DFT results

r2SCAN with HSE06 band edges gives Tl3BS3 (space group P21/m) a n type limit below conduction band of 0.24 eV.

r2SCAN with HSE06 band edges gives CaAl4S7 (space group Pmn21) a n type limit below conduction band of 1.19 eV.

r2SCAN with HSE06 band edges predicts that LSO (lutetium oxyorthosilicate) has a n type limit below conduction band of 0.47 eV.

r2SCAN+rVV10 with HSE06 band edges gives C6H4Ag2N2O5 (space group P21/c) a n type limit below conduction band of 1.04 eV.

r2SCAN+rVV10 with HSE06 band edges gives KInBr3 (space group P-3) a n type limit below conduction band of 0.66 eV.

r2SCAN with HSE06 band edges gives KC3O4N3 (space group C2/m) a n type limit below conduction band of 2.55 eV.

r2SCAN with HSE06 band edges predicts that kotoite (magnesium orthoborate) (remark: only lower bounds) has a n type limit below conduction band of 1.56 eV.

r2SCAN with HSE06 band edges predicts that Li4WO5 (space group P-1) (remark: only lower bounds) has a n type limit below conduction band of -0.08 eV.

r2SCAN+rVV10 with HSE06 band edges predicts that bismuth telluride iodide (space group P21/m) has a n type limit below conduction band of 0.37 eV.

r2SCAN with HSE06 band edges gives Li4InAsO6 (space group C2) a n type limit below conduction band of 1.56 eV.

r2SCAN with HSE06 band edges gives scandium tungstate (space group Pbcn) a n type limit below conduction band of 0.73 eV.

r2SCAN with HSE06 band edges gives barium calcium carbonate (space group P321) (remark: only lower bounds) a n type limit below conduction band of 1.28 eV.

r2SCAN with HSE06 band edges gives YIn3S6 (space group P21/m) a n type limit below conduction band of 0.01 eV.

r2SCAN with HSE06 band edges gives SrCuSbOSe2 (space group P21/m) a n type limit below conduction band of 0.97 eV.

r2SCAN with HSE06 band edges gives Hg2P3Cl (space group C2/c) a n type limit below conduction band of 0.16 eV.

r2SCAN with HSE06 band edges gives Bi4V2O11 (space group P-1) a n type limit below conduction band of 0.91 eV.